We ran DFT (r2SCAN) on a neutral Zn vacancy defect in Y2ZnAl [No. 38] (24-atom supercell, elemental reference states) and found that its defect formation energy is 1.81 eV.

When a neutral As vacancy defect (next to 1 B) in Al3B2As5 [No. 8] (30-atom supercell, elemental reference states) is calculated with PET-OMat-S (machine-learned potential), the defect formation energy is 2.94 eV.

We ran r2SCAN+rVV10 on a neutral W-on-Mo antisite (site 1 of 2) in WMoS2Te2 [No. 6] (24-atom supercell, elemental reference states) and found that its defect formation energy is 0.49 eV.

We ran DFT (r2SCAN) on the neutral O interstitial in Ti3RuPd4 [No. 123] (32-atom supercell, elemental reference states) and found that its defect formation energy is -2.04 eV.

When a neutral Ca-on-Au antisite in CaAuAl [Pnma] (24-atom cell, from the pure elements) is calculated with SevenNet-l3i5 (machine-learned potential), the defect formation energy is 2.64 eV.

We ran DFT (PBEsol) on a neutral Cu-on-Y antisite (18-fold site) in Y2Pt5Cu5 [Pmmm] (24-atom cell, from the pure elements) and found that its defect formation energy is 4.60 eV.

When the neutral B interstitial in Zr6CoAs2 [No. 157] (27-atom supercell, elemental reference states) is calculated with DFT (PBEsol), the defect formation energy is 0.17 eV.

We ran DFT (r2SCAN) on a neutral Ga vacancy (site 1 of 2) in SrGa4O7 [Pmn21] (48-atom cell, from the pure elements) and found that its defect formation energy is 8.80 eV.